Computed values

At the r2SCAN level, the Sc2Se3 (100) surface [P2_1/m] (film 13.0 angstroms in thickness) shows an EA of 5.51 eV.
According to LAK, the Cd2Pb4Se5Te (10-10) surface [P-3m1] (film 11.0 angstroms in thickness) has an EA of 4.20 eV.
According to TM, the K2Se5 (110) surface [C2/m] (film 12.3 angstroms in thickness) has an EA of 2.10 eV.
According to HSE06, the Ag2Cs3Cl3Br2 (100) surface [I4/mmm] (film 7.7 angstroms in thickness) has an EA of 2.30 eV.
At the r2SCAN+D4 level, the (010) surface of Mg2AgInS4 [Cm] (4.1 Å film) shows an EA of 3.69 eV.
According to sX-LDA, the CaNaP (110) surface [F-43m] (film 4.7 angstroms in thickness) has an EA of 2.60 eV.
At the SG4 level, the Ag2KRbTe2 (11-20) surface [P-3m1] (film 7.1 angstroms in thickness) shows an EA of 2.82 eV.
According to HSE06, the HgCd2SeTe2 (010) surface [Cm] (film 6.8 angstroms in thickness) has an EA of 3.76 eV.
At the HSE06 level, the stannite-type InZn2CuS4 (100) surface (film 10.8 angstroms in thickness) shows an EA of 3.29 eV.
According to PBEsol, the Ga2In2PSb3 (11-20) surface [P3m1] (film 8.7 angstroms in thickness) has an EA of 3.91 eV.
According to HISS, the MnAuCs2Br6 (100) surface [I4/mmm] (film 3.9 angstroms in thickness) has an EA of 5.29 eV.
At the GAM level, the SnAgScS3 (010) surface [Cmcm] (film 20.5 angstroms in thickness) shows an EA of 3.99 eV.
At the r2SCAN+SOC level, a sheet of Pt3TeS4Se (remark: doubtful) shows an EA of 4.01 eV.
According to r2SCAN, the CuLaSrSe3 (010) surface [P2_1/m] (film 4.1 angstroms in thickness) has an EA of 2.86 eV.
According to vdW-DF-cx, a 2D sheet of NbSe2I2 has an EA of 3.98 eV.
At the PBEsol level, the CaLi2I4 (110) surface [C2/m] (film 8.6 angstroms in thickness) shows an EA of 2.66 eV.
According to LDA, the AlSb (001) surface [P4_2/mnm] (film 10.9 angstroms in thickness) has an EA of 4.28 eV. Experimentally, AlSb (F-43m) has an electron affinity of 3.64 eV.
According to HSEsol, the CuBaAs (001) surface [P2_13] (film 6.6 angstroms in thickness) has an EA of 1.89 eV.
At the LDA level, the AlGa4AsSb4 (010) surface [Cm] (film 4.3 angstroms in thickness) shows an EA of 3.84 eV.
At the TASK level, a 2D sheet of SnS2 [R-3m] (N = 2 layers) shows an EA of 4.86 eV. Measurements on SnS2 (P-3m1) find an electron affinity of 4.24 eV.
At the r2SCAN level, the (001) surface of ScBN2 [C2/m] (9.8 Å film) shows an EA of 4.62 eV.
According to HISS, the SnLa2BaO6 (001) surface [P2_1/c] (film 17.4 angstroms in thickness) has an EA of 0.77 eV.
According to HSE06, the ZnBaO2 (100) surface [Pna2_1] (film 12.6 angstroms in thickness) has an EA of 0.71 eV.
According to rVV10, a 2D sheet of HfP2O6F2 [P-3m1] (N = 2 layers) has an EA of 3.33 eV.